* Cr3O8Sn (C2/m): r²SCAN density of states within about 0.4 eV of the Fermi energy 0.248 states/eV per atom, spin polarization near the Fermi level 99.99 %, largest local spin magnetic moment μ_spin 2.208 Bohr magnetons
* Nb3VO8 (Cmmm): LDA (remark: not the ground state) density of states within about 0.4 eV of the Fermi energy 0.551 states/eV per atom, spin polarization near the Fermi level 25.27 %, largest local spin magnetic moment μ_spin 1.887 Bohr magnetons
* ordered Ta0.5Nb0.5Co2 (R-3m), spin-unpolarized: PBEsol density of states within about 0.4 eV of the Fermi energy 1.480 states/eV per atom, total energy with respect to the ferromagnetically initialised solution 1.05 meV per Co atom
* LiNbO2 (P3m1): PBE density of states within about 0.4 eV of the Fermi energy 0.270 states/eV per atom